According to PBEsol on r2SCAN+rVV10 geometries, a perovskite cell of 8 SrHfO<sub>3</sub> units with co-substitution of 1 Sr by Na and 1 O by F (lowest-energy configuration found, zero stress, space group Pm, pseudocubic axes with a ≤ b ≤ c) (remark: not checked against measurements) has a site-averaged aa component of the F Born effective charge tensor of -1.07 e, a mean fluorine dynamical effective charge along the b axis of -2.65 e and a mean F Born charge Z* parallel to the c axis of -1.08 e.

According to PBEsol on r2SCAN+rVV10 geometries, perovskite BaTiO3 with 1 Na for Ba and 1 F for O in 8 formula units (lowest arrangement found, stress-free, space group P1, pseudocubic axes a ≤ b ≤ c) (remark: not checked against measurements; functionals give different space groups) has a site-averaged aa component of the F Born effective charge tensor of -1.37 e, a mean fluorine dynamical effective charge along the b axis of -1.34 e and a mean F Born charge Z* parallel to the c axis of -2.44 e.